First-principles data

Calculations on Hf3InB5 in P-6m2 with PBEsol yield a density of 10.98 g/cm³, an energy above competing phases of 22 meV/atom and a states at Fermi level of 0.26 per eV per atom.

Calculations on the orthorhombic ZnSnN2 (100) surface in Pna21 with r2SCAN yield a surface energy of 1.65 J/m².

With r2SCAN, we obtain for Y6VO12 in R-3 a density of 5.17 g/cm³, an energy above competing phases of 99 meV/atom, a cohesive energy of 6.83 eV/atom and a states at Fermi level of 0.45 per eV per atom.

With r2SCAN+rVV10, we obtain for NiPdTe in P4/nmm a net moment of 0.00 μB per atom.

With r2SCAN, we obtain for the Heusler Ni2ZrAl (221) surface (no spin) a work function of 3.60 eV.

With r2SCAN+rVV10, we obtain for ZrTiBi in I4/mmm a net moment of 0.00 μB per atom.

Calculations on rocksalt CdS in Fm-3m with HSEsol yield a computed least direct gap of 2.91 eV, a density of 6.13 g/cm³ and an energy above competing phases of 103 meV/atom. Experiment gives CdS (phase not stated) a density of 4.82 g/cm³ (single crystal, hexagonal, class 6mm). Experiment gives CdS (wurtzite, P63mc) a band gap of 2.42 eV (at Γ).

Calculations on the (111) surface of TiRuTe in F-43m with r2SCAN (remark: may be polar) yield a surface energy of 1.62 J/m².

With r2SCAN, we obtain for the Ca3Pb3Bi6Te16 (0001) surface in R-3m a work function of 5.87 eV.

With HSE06, we obtain for GdBi3O6 in P-4 a computed least direct gap of 3.45 eV.

With r2SCAN, we obtain for the Ni24Pt7AuGe30SiB (011) surface in P1 (slab: large) an adsorption energy of H2O by r2SCAN of -0.51 eV, an adsorption energy of NH3 by r2SCAN of -1.27 eV and an adsorption energy of H2O less that of NH3 by r2SCAN of 0.76 eV.

With HSE06, we obtain for Bi9VO16 in P-4 a computed band gap of 3.16 eV.